Within DFT (r2SCAN), Zr5FeSn3 (space group P63/mcm) is found to have a μ_Fe of 2.40 μB and a μ_Sn of 0.05 μB.
Cs2I6LaLi (space group P-3m1) was studied in r2SCAN+rVV10, where its I 5p-band center vs. VBM (occupied states) equals -1.22 eV.
Hf6AlSn (space group P4/mmm) was studied in DFT (r2SCAN), where its 5p-projected electron count per Sn site in the occupied bands equals 3.0 and its occupied Sn 5p band centre relative to EF equals -3.36 eV.
MnZrTe3 (space group P21/m) was studied in r2SCAN+rVV10, where its formation energy equals -0.8 eV per atom.
Within DFT (r2SCAN), Am2O2(SO4) (space group C2/c) is found to have an abs(m_spin) on Am (SOC) of 5.26 μB and a net spin magnetisation including spin-orbit coupling of 11.67 μB per formula unit.
Within DFT (r2SCAN), B6Ta2Ti3 (space group Cmmm) is found to have a bare intraband plasma frequency ħω_p of 4.21 eV, a lowest of the three principal unscreened plasma energies of 3.10 eV, a lowest bulk plasmon energy of 22.39 eV, a solar absorptance αs (opaque) of 46 %, a visible transmittance T_vis at a film thickness of 10 nm of 24 % and a spectral width of the hyperbolic regime of 0.00 eV.
Within DFT (r2SCAN), calcium metavanadate (CaV2O6) (space group C2/m) is found to have a ratio of bulk modulus to shear modulus of 1.15, a longitudinal speed of sound of 4.85 km s⁻¹, a shear wave velocity of 3.08 km s⁻¹, an average elastic wave velocity vm of 3.38 km s⁻¹, a Debye temperature (ΘD) of 416 K and a minimum lattice thermal conductivity of 1.0 W m-1 K-1.
Within DFT (r2SCAN), AgCa4Ir (space group C2/c) is found to have a DOS at EF of 0.53 per eV per atom.